DFT results

We ran DFT-r2SCAN on monoclinic LiTiVSe4 in Cm, no. 8 and found that its quadrupole asymmetry parameter for vanadium is 0.31, its V quadrupolar coupling constant C_Q (absolute value) is 7.51 MHz and its highest nuclear quadrupole resonance frequency of vanadium is 1.59 MHz. We ran r2SCAN+U on Na4Ni3Sb2O10 in C2/m and found that its 2p orbital population per O atom (occupied states) is 5.2 and its mean energy of the filled oxygen 2p states measured from the valence band edge is -2.77 eV. When triclinic KTc2Cl11 in P-1, no. 2 is calculated with r2SCAN+rVV10, the V/N is 24 Å³ per atom. When monoclinic Rb2TlVCl6 in P2_1/m, no. 11 is calculated with r2SCAN+U+rVV10, the V/N is 29 Å³ per atom.